{"formula": "CaCrP₂O₇", "sg": "P1̄", "case": "neutral missing oxygen atom (v_{O}) (site 2 of 7), 44-atom cell", "xc": "PBEsol", "remark": "not the ground state", "total spin moment per cell [μ_B]": 16, "largest local magnetic moment (spin contribution) [μ_B]": 3.196}
{"formula": "HfNbAg", "sg": "P4/nmm", "case": "(100) surface, 8.5 Å film", "xc": "r2SCAN+D3(BJ)-ATM+SOC", "average DOS within approximately ±0.2 eV of the Fermi level [states/eV per atom]": 0.794}
{"formula": "Ti₃Ni₃GeSi₂", "sg": "P6̄2m", "case": "(101̄0) surface plane, 5.3 Å film", "xc": "PBEsol", "average DOS within approximately ±0.2 eV of the Fermi level [states/eV per atom]": 1.159}
{"formula": "Ti₂WIn", "sg": "P4/mmm", "xc": "HSE06", "average DOS within approximately ±0.4 eV of the Fermi level [states/eV per atom]": 0.444}